We ran PBEsol + Landauer transport on H segregated at the fcc Cu Σ5 (210)[001] symmetric tilt GB (interstitially segregated, 1.17 solute atoms per square nanometre) (remark: the same calculation in r2SCAN missed its lab check on pure metals' clean boundaries) and found that its excess specific resistance relative to the clean boundary is 0.020 fΩ m², its area-normalized resistance is 0.160 fΩ m², its mean electron reflection probability is 15.6 % and its G/A (Landauer) is 0.9779 ×10¹⁵ S/m².
We ran r2SCAN + Landauer transport on F solute at the bcc Mo Σ7 (321)[-111] STGB (interstitially segregated, 1.08 solute atoms per square nanometre) (remark: this method missed its lab check on pure metals' clean boundaries; may not be converged) and found that its excess specific resistance relative to the clean boundary is 0.053 fΩ m², its area-normalized resistance is 0.820 fΩ m², its mean electron reflection probability is 49.4 % and its G/A (Landauer) is 0.6028 ×10¹⁵ S/m².
When B at the (10-13)[1-210] symmetric tilt grain boundary in hcp Ru (interstitial, 1.5 solute atoms per nm²) is calculated with r2SCAN + Landauer transport (remark: this method missed its lab check on pure metals' clean boundaries; may not be converged), the excess specific resistance relative to the clean boundary is 0.012 fΩ m², the area-normalized resistance is 0.331 fΩ m², the mean electron reflection probability is 36.8 % and the G/A (Landauer) is 1.113 ×10¹⁵ S/m².